Q: What does DFT-PBEsol give for Fe3Ni5 (P4/mmm)?
A: The formation energy from the elements is -0.05 eV atom⁻¹.

Task: estimate the DFT-PBEsol result for Hf6N6TeS2 (P-31m).
Answer: formation energy from the elements -1.68 eV atom⁻¹